DFT results

half-Heusler ScPdBi; r2SCAN+rVV10; magnetic moment per atom: 0.00 Bohr magnetons per atom
InAsO₃ (Pnma); r2SCAN; G: 61 GPa; Young's modulus: 157 GPa